Within PBEsol + spin-orbit coupling, TiNb5Ir2 [P-4m2] is found to have a superconducting transition temperature for μ* = 0.10 of 0.34 K and a superconducting transition temperature for μ* = 0.16 of 0.00 K. PtSi2 [Pnnm] was studied in r²SCAN, where its superconducting transition temperature for μ* = 0.10 equals 0.90 K and its superconducting transition temperature for μ* = 0.16 equals 0.15 K. MgPdAu2 [P4/mmm] was studied in r²SCAN, where its superconducting transition temperature for μ* = 0.10 equals 0.00 K and its superconducting transition temperature for μ* = 0.16 equals 0.00 K. Within r²SCAN, ThPd2Si2 [I4/mmm] is found to have a superconducting transition temperature for μ* = 0.10 of 0.64 K and a superconducting transition temperature for μ* = 0.16 of 0.00 K. Within r²SCAN, Cu2AlS3 [Imm2] is found to have a superconducting transition temperature for μ* = 0.10 of 0.00 K and a superconducting transition temperature for μ* = 0.16 of 0.00 K. Within PBEsol + spin-orbit coupling, Hf2Al [I4/mcm] is found to have a superconducting transition temperature for μ* = 0.10 of 2.0 K and a superconducting transition temperature for μ* = 0.16 of 0.76 K. Within PBEsol + spin-orbit coupling, B19 WIr [Pmma] is found to have a superconducting transition temperature for μ* = 0.10 of 0.93 K and a superconducting transition temperature for μ* = 0.16 of 0.14 K. Zr3AlN [Cmcm] was studied in r²SCAN, where its superconducting transition temperature for μ* = 0.10 equals 0.63 K and its superconducting transition temperature for μ* = 0.16 equals 0.00 K. Within GGA-PBEsol, Ca3Ni3Si2 [Pnma] is found to have a superconducting transition temperature for μ* = 0.10 of 0.00 K and a superconducting transition temperature for μ* = 0.16 of 0.00 K. ScZrSnC [P63mc] was studied in r²SCAN, where its superconducting transition temperature for μ* = 0.10 equals 0.00 K and its superconducting transition temperature for μ* = 0.16 equals 0.00 K. Within r²SCAN, Zr5Ge3 [P63/mcm] is found to have a superconducting transition temperature for μ* = 0.10 of 0.00 K and a superconducting transition temperature for μ* = 0.16 of 0.00 K. Within r²SCAN, LaRuSi3 [I4mm] is found to have a superconducting transition temperature for μ* = 0.10 of 2.1 K and a superconducting transition temperature for μ* = 0.16 of 0.51 K. YNi4As2 [P42/mnm] was studied in r²SCAN, where its superconducting transition temperature for μ* = 0.10 equals 0.00 K and its superconducting transition temperature for μ* = 0.16 equals 0.00 K. Os [P63/mmc] was studied in r²SCAN, where its superconducting transition temperature for μ* = 0.10 equals 1.4 K and its superconducting transition temperature for μ* = 0.16 equals 0.27 K. Mg6Cu16Si7 [Fm-3m] was studied in r²SCAN, where its superconducting transition temperature for μ* = 0.10 equals 0.00 K and its superconducting transition temperature for μ* = 0.16 equals 0.00 K. ZrOs [Pm-3m] was studied in PBEsol + spin-orbit coupling, where its superconducting transition temperature for μ* = 0.10 equals 0.00 K and its superconducting transition temperature for μ* = 0.16 equals 0.00 K. Sc4Sn2CN [P-3m1] was studied in PBEsol + spin-orbit coupling, where its superconducting transition temperature for μ* = 0.10 equals 0.00 K and its superconducting transition temperature for μ* = 0.16 equals 0.00 K. CaMg2Au4 [I4/mmm] was studied in r²SCAN, where its superconducting transition temperature for μ* = 0.10 equals 0.00 K and its superconducting transition temperature for μ* = 0.16 equals 0.00 K. Within PBEsol + spin-orbit coupling, ScTe [P63/mmc] is found to have a superconducting transition temperature for μ* = 0.10 of 0.00 K and a superconducting transition temperature for μ* = 0.16 of 0.00 K. BaPd2In3 [Cmcm] was studied in r²SCAN, where its superconducting transition temperature for μ* = 0.10 equals 1.2 K and its superconducting transition temperature for μ* = 0.16 equals 0.39 K. monoclinic MoO2 [P21/c] was studied in r²SCAN, where its superconducting transition temperature for μ* = 0.10 equals 0.00 K and its superconducting transition temperature for μ* = 0.16 equals 0.00 K. Within r²SCAN, Mg3Ir [P63cm] is found to have a superconducting transition temperature for μ* = 0.10 of 0.00 K and a superconducting transition temperature for μ* = 0.16 of 0.00 K. Within r²SCAN, YPt4Au [F-43m] is found to have a superconducting transition temperature for μ* = 0.10 of 1.2 K and a superconducting transition temperature for μ* = 0.16 of 0.48 K. Within PBEsol + spin-orbit coupling, CaAuAl [Pnma] is found to have a superconducting transition temperature for μ* = 0.10 of 0.00 K and a superconducting transition temperature for μ* = 0.16 of 0.00 K.